Simulation summary

Compound  Space group  Theory  Remark  Energy of mixing from Mo5Sn and V5Sn in the Cmmm structure [meV/atom]
VMo$_4$Sn  Cmmm, no. 65  mBEEF  doubtful: it includes the strain energy of another functional's geometry  -32.82